A C atom (bonded to 3 C and Ru) of intact adsorbed (2,4-dimethylpentadienyl)(ethylcyclopentadienyl)ruthenium on bare W(110) (coverage 0.88 per nm²) was studied in PBEsol ΔSCF on r²SCAN+rVV10 geometries (remark: not checked against measurements; partly dissociated, with a bond stretched by over 18%; a charge-transfer final state, so the main line may lie higher), where its core-level C 1s binding-energy shift (relative to C bonded to 3 C and Ru in gaseous Ru(EtCp)(dmpd), 1.42, 1.43, 1.50 and 2.23 Å from its heavy neighbours, after adding the adsorbate-free surface's work function) equals -0.44 eV.
Within r²SCAN, Pca2₁ ZrO2 with 12.5% La on cation sites, compensated by vacancies on 3.12% of O sites (polar-phase (001) in-plane lattice, ε∥ = 0%, this phase in its lowest-energy epitaxial orientation, single quasirandom Zr28La4O62 supercell) (remark: not checked against measurements; the best-oriented polar phase is strongly distorted) is found to have a shortest edge of the pseudocubic cell of 5.150 Å, a middle edge of the pseudocubic cell of 5.208 Å and a longest edge of the pseudocubic cell of 5.296 Å.